r2SCAN + SOC + Boltzmann transport with a constant mean free path run on LaCoSi3 [I4mm], r2SCAN structure (remark: not checked against measurements) finished: three-axis average of the transverse orbital MR at a field-mean free path product of 100 T nm = 0.76 %, three-axis average of the transverse orbital MR at a field-mean free path product of 1000 T nm = 31 %, longitudinal orbital magnetoresistance Δρ/ρ at Bℓ = 100 T nm, averaged over three axes = 0.35 %, longitudinal orbital magnetoresistance Δρ/ρ at Bℓ = 1000 T nm, averaged over three axes = 12 %
r2SCAN + Boltzmann transport with a constant mean free path run on SrPtSn [Pnma, no. 62], structure optimized with r2SCAN, axes chosen so that c > a > b (remark: not checked against measurements) finished: three-axis average of the transverse orbital MR at a field-mean free path product of 100 T nm = 2.1 %, three-axis average of the transverse orbital MR at a field-mean free path product of 1000 T nm = 51 %, longitudinal orbital magnetoresistance Δρ/ρ at Bℓ = 100 T nm, averaged over three axes = 0.96 %, longitudinal orbital magnetoresistance Δρ/ρ at Bℓ = 1000 T nm, averaged over three axes = 19 %
PBEsol + Boltzmann transport with a constant mean free path run on L21 Ni₂ZrGa, at the r2SCAN equilibrium geometry (remark: not checked against measurements; the lattice has imaginary phonons at 295 K in one or more functionals) finished: three-axis average of the transverse orbital MR at a field-mean free path product of 100 T nm = 1.5 %, three-axis average of the transverse orbital MR at a field-mean free path product of 1000 T nm = 41 %, longitudinal orbital magnetoresistance Δρ/ρ at Bℓ = 100 T nm, averaged over three axes = 1.1 %, longitudinal orbital magnetoresistance Δρ/ρ at Bℓ = 1000 T nm, averaged over three axes = 18 %
r2SCAN + Boltzmann transport with a constant mean free path run on BaIrP [P2₁3, no. 198], at the r2SCAN equilibrium geometry (remark: not checked against measurements) finished: three-axis average of the transverse orbital MR at a field-mean free path product of 100 T nm = 0.83 %, three-axis average of the transverse orbital MR at a field-mean free path product of 1000 T nm = 42 %, longitudinal orbital magnetoresistance Δρ/ρ at Bℓ = 100 T nm, averaged over three axes = 0.37 %, longitudinal orbital magnetoresistance Δρ/ρ at Bℓ = 1000 T nm, averaged over three axes = 12 %
LAK + Boltzmann transport with a constant mean free path run on LiIr [P6̄m2, no. 187], at the r2SCAN equilibrium geometry (remark: not checked against measurements) finished: three-axis average of the transverse orbital MR at a field-mean free path product of 100 T nm = 0.34 %, three-axis average of the transverse orbital MR at a field-mean free path product of 1000 T nm = 14 %, longitudinal orbital magnetoresistance Δρ/ρ at Bℓ = 100 T nm, averaged over three axes = 0.17 %, longitudinal orbital magnetoresistance Δρ/ρ at Bℓ = 1000 T nm, averaged over three axes = 1.2 %
r2SCAN + SOC + Boltzmann transport with a constant mean free path run on SrNi₃Ge₂ [P6₃/mmc, no. 194], at the r2SCAN equilibrium geometry (remark: not checked against measurements) finished: three-axis average of the transverse orbital MR at a field-mean free path product of 100 T nm = 2.5 %, three-axis average of the transverse orbital MR at a field-mean free path product of 1000 T nm = 59 %, longitudinal orbital magnetoresistance Δρ/ρ at Bℓ = 100 T nm, averaged over three axes = 1.0 %, longitudinal orbital magnetoresistance Δρ/ρ at Bℓ = 1000 T nm, averaged over three axes = 8.8 %
HSE06 + Boltzmann transport with a constant mean free path run on Pd₅Pb₃ [C2/c, no. 15], crystal structure from r²SCAN, lattice constants ordered c < b < a (remark: not checked against measurements) finished: three-axis average of the transverse orbital MR at a field-mean free path product of 100 T nm = 6.3 %, three-axis average of the transverse orbital MR at a field-mean free path product of 1000 T nm = 130 %, longitudinal orbital magnetoresistance Δρ/ρ at Bℓ = 100 T nm, averaged over three axes = 3.5 %, longitudinal orbital magnetoresistance Δρ/ρ at Bℓ = 1000 T nm, averaged over three axes = 48 %
r2SCAN + Boltzmann transport with a constant mean free path run on YRh₃ [P6₃/mmc, no. 194], at the r2SCAN equilibrium geometry (remark: not checked against measurements) finished: three-axis average of the transverse orbital MR at a field-mean free path product of 100 T nm = 3.7 %, three-axis average of the transverse orbital MR at a field-mean free path product of 1000 T nm = 66 %, longitudinal orbital magnetoresistance Δρ/ρ at Bℓ = 100 T nm, averaged over three axes = 1.5 %, longitudinal orbital magnetoresistance Δρ/ρ at Bℓ = 1000 T nm, averaged over three axes = 16 %